Simulation summary

| Compound | Space group | Method | Result |
|---|---|---|---|
| tetragonal Os₃Ge | P4/mmm, no. 123 | r²SCAN | net spin moment 0.00 μB/atom |
| tetragonal KZnAs | P4/nmm, no. 129 | r²SCAN+rVV10 | rigidity modulus 20 GPa; E 51 GPa |
| rhombohedral K₃Pt₇B₂ | R3̄m, no. 166 | r²SCAN | net spin moment 0.00 μB/atom |
| Sc3MgO | Pm-3m | r²SCAN | bulk modulus B 90 GPa |
| orthorhombic SrCaSi | Pnma, no. 62 | r²SCAN+rVV10 | heat of formation -0.56 eV/atom |
| In16Te8Se15S | Cm | HSEsol | net spin moment 0.00 μB/atom |
| Ba2Hg | I4/mmm | r²SCAN+rVV10 | net spin moment 0.00 μB/atom |
| monoclinic NbTe₂ (001) | P2₁/m, no. 11 | r²SCAN+rVV10 | work function φ 5.17 eV |